First-principles data

amorphous SiO₂ with a surface OH density of 4.1 nm⁻², band of the Si-O stretch of OH bonded to Si (mixed with the bend of OH bonded to Si; motion of the slab's own bonds; the higher in wavenumber of 2 such; one mode per cell) at the reacting site before the step O-H* + SiMe3(OEt) → O-SiMe2(OEt)* + CH4, cell covering 1.5 square nanometres by rev-vdW-DF2 (remark: such values missed their lab check in r2SCAN+rVV10; one small patch, and a learned potential made the glass) → harmonic vibrational frequency 1039 1/cm